First-principles data

[ωB97M-V//r2SCAN+rVV10] a-HfO2 with a surface OH coverage of 6.7 per nm², tris(cyclopentadienyl)lanthanum adsorbed on a full inhibitor layer of butanethiol (bound by BuSH + OH* → C4H9S* + H2O; 3.3 per nm²), surface cell area 1.19 nm² (remark: not checked against measurements; includes a rearrangement of the surface; one patch of a glass that a learned potential made): energy change on adsorption of the intact molecule (negative if bound) = -1.48 eV
[r2SCAN+rVV10] TiN(111), with a full layer of O in the places of the next N, and H on one O in three, bis(tert-butylimido)bis(dimethylamido)molybdenum adsorbed, 1.62 nm² cell (remark: not checked against measurements): energy change on adsorption of the intact molecule (negative if bound) = -1.41 eV
[rev-vdW-DF2//r2SCAN+rVV10] a-SiO2 with a surface OH coverage of 4.1 per nm², (cyclopentadienyl)tris(dimethylamido)hafnium adsorbed on a full inhibitor layer of (dimethylamino)dimethyl(octyl)silane (bound by SiMe2(nOct)(NMe2) + H* → SiC10H23* + C2H7N; 2.8 per nm²), less one molecule per cell,, surface cell area 1.45 nm² (remark: not checked against measurements; a better pose may have been missed; one patch of a glass that a learned potential made; the reference layer relaxed to a lower form; the slab has a lower form): energy change on adsorption of the intact molecule (negative if bound) = -0.77 eV
[optB88-vdW//r2SCAN+rVV10] 0.50 ML O/W(110) in the (2×1) phase (3-fold hollow sites), MoCl5 adsorbed on a full inhibitor layer of aniline (bound by aniline → C6H6N* + ½ H2; 3.5 per nm²), less one molecule per cell,, surface cell area 1.70 nm² (remark: not checked against measurements): energy change on adsorption of the intact molecule (negative if bound) = -2.19 eV
[optB88-vdW//r2SCAN+rVV10] bare Ru(0001), HfCl4 adsorbed on a full inhibitor layer of benzenethiol (bound by PhSH → C6H5S* + ½ H2; 1.9 per nm²), less one molecule per cell,, 1.57 nm² cell (remark: not checked against measurements): energy change on adsorption of the intact molecule (negative if bound) = -2.58 eV